Calculated properties

Compound & Functional & Remark & Reaction energy E$_{rxn}$, non-interacting separate adsorbates [eV] \\
\hline
the reaction SiOH* → OH* + Si* on Mo(321) & r²SCAN+rVV10//rev-vdW-DF2 & not checked against measurements & -1.04 \\